tetragonal yttrium dicarbide (I4/mmm, #139)
functional: r2SCAN
(ρλ)_ab: 12.25 10⁻¹⁶ Ω m²
ρλ along the c-axis: 8.027 10⁻¹⁶ Ω m²

TiAgAl$_{2}$ (P3m1, #156)
functional: r2SCAN
(ρλ)_ab: 10.43 10⁻¹⁶ Ω m²
ρλ along the c-axis: 14.71 10⁻¹⁶ Ω m²